Within transition-state theory on rev-vdW-DF2//r2SCAN+rVV10 (no better than guessing on published processes), the initial uptake of tricarbonyl(2,3-dimethylbutadiene)ruthenium after the inhibitor aniline (100 Pa; a layer with a one-molecule gap in each cell wherever it stays) on bare Ru(0001) versus amorphous Si3N4 with 4.3 NH2 and 4.3 NH per nm² (precursor partial pressure 10 Pa) (remark: this method missed its lab check on sticking probabilities; first steps on ideal surfaces, not a film's selectivity; one patch of a glass that a learned potential made; the slab has a lower form; this approach missed its lab check on selectivity; uptake on Ru(0001) may be too high) is found to have a log10 of the ratio of the uptake rate on Ru(0001) to that on Si3N4 at 150 °C of 17.5, a log10 of the ratio of the uptake rate on Ru(0001) to that on Si3N4 at 250 °C of 15.0 and a log10 of the ratio of the uptake rate on Ru(0001) to that on Si3N4 at 350 °C of 13.3.

Within HSE06 on r2SCAN geometries, an O atom (neighbours Ga at 1.78 Å (which has 3 O), Ga at 1.90 Å (5 O), In at 2.35 Å (5 O); 3.76 Å from the defect) at an O vacancy holding one H (charge 0; as H on metal; the missing O was bonded to 1 In, 1 Ga and 1 Zn; nearest metals Zn at 1.9 Å, In at 2.2 Å, Ga at 2.9 Å, Zn at 3.3 Å and Zn at 3.7 Å) in amorphous oxide with a metal composition of In:Ga:Zn = 1:3:2 (remark: a learned potential made the glass; this form is never the stable one in HSE06) is found to have a s contribution to the local spin moment in the PAW sphere of 0.002 electrons and an atomic p spin population (PAW sphere) of 0.050 electrons.

the gas-phase reaction Sc(Me-amd)3 + H2O → Sc(OH)(Me-amd)2 + HMe-amd (Me-amd: N,N'-dimethylacetamidinato) was studied in ωB97M(2)//PBE0-D3(BJ) (remark: not checked against measurements), where its ΔrH(298 K) equals 18.6 kJ/mol.

the gas-phase dissociation InMePh → InMe + Ph was studied in B2GP-PLYP-D3(BJ)//ωB97X-D3(BJ) (remark: not checked against measurements), where its BDE(0 K) equals 1.58 eV.